Q: What does r2SCAN+U give for Tl4Mn3InF12 (Im-3m)?
A: The cell volume per atom is 15.9 Å³ per atom.

Q: What does r2SCAN+rVV10 give for LiPuI3 (P21/m)?
A: The saturation magnetisation μ_0M_s is 0.38 T.

Q: What does r2SCAN shifted to the HSE06 gap give for K2MoO2(P2O7) (C2/c)?
A: The long-wavelength refractive index is 1.71, the ε∞ is 2.92, the refractive index at 589 nm is 1.74, the Δn(λ → ∞) is 0.023, the birefringence at a wavelength of 589 nm is 0.020 and the νd is 30.

Task: estimate the HSE06 result for Ba2Ge2Si (C2/m).
Answer: theoretical VBM–CBM gap 0.00 eV